Simulation summary

When trimethylaluminium adsorbed on a full inhibitor layer of bis(dimethylamino)dimethylsilane (bound by SiMe2(NMe2)2 → SiC4H12N* + C2H6N*; 1.3 per nm²) on pristine W(110) (1.48 nm² surface unit cell) is calculated with r²SCAN+rVV10, the minimum interatomic distance between Al of the adsorbed molecule and C of the inhibitor layer is 2.62 Å, the vertical distance of the precursor's Al above the undisturbed layer's highest heavy atom is 2.1 Å and the net Bader charge of the adsorbed molecule is -0.02 e.